{"compound": "elementary step CHCHCHC* + * → CCHCHC* + H* on Rh(211)", "method": "RPBE//rev-vdW-DF2", "remark": "not checked against measurements", "ΔE_rxn (species adsorbed separately) [eV]": 0.00}
{"compound": "dissociation of adsorbed TiI4 into TiI3* and I* on Si-terminated C54 TiSi2(111)", "method": "r2SCAN+rVV10//rev-vdW-DF2", "remark": "this method puts whole depositions too far uphill", "ΔE_rxn (species adsorbed separately) [eV]": -0.77}